DFT results

A (30-2) slab of As4 Co2 Ge2 Os1 [P2_1/c] (no spin) was studied in r2SCAN, where its workfunction equals 4.83 eV.
C1 Ga2 Re1 W3 [Fd-3m] was studied in PBEsol, where its mass density equals 15.78 g cm⁻³, its decomposition energy ΔE_d (compound minus competing phases) equals 180 meV atom⁻¹ and its total density of states (TDOS) at E_F equals 0.70 per eV per atom.
Ag2 In2 S1 Se3 [C2] was studied in r²SCAN+rVV10, where its magnetic moment equals 0.00 Bohr magnetons per atom.
Within r2SCAN, C5 Sc2 Ta3 [C2/m] is found to have an enthalpy of formation of -0.84 eV/atom.